| Compound | Symmetry | System | Functional | Result |
|---|---|---|---|---|
| Zr3Rh2Ga4 | P-6 | at 8 GPa | vdW-DF3-opt1 | near-Fermi-level density of states (DOS, window half-width ≈ 0.2 eV) 0.317 states/eV per atom |
| C$_{10}$H$_{10}$Br$_4$N$_2$Zn | P2$_1$/c | - | r²SCAN+D3(BJ) | E$_f$ -0.31 eV atom⁻¹ |
| TaTi$_3$C$_3$ | Cmcm | - | GFN1-xTB (tight binding) | VRH shear modulus G 134.1 GPa; VRH Young's modulus 339.0 GPa; Poisson's ratio (Voigt–Reuss–Hill average) 0.264; longitudinal sound speed in the polycrystalline material 7.144 km/s; v$_t$ (polycrystal) 4.048 km/s; θ$_D$ from the mean sound velocity 613.0 K |
| FeAl$_2$V | I4/mmm | - | GGA-PBEsol | calculated electronic band gap 0.00 eV |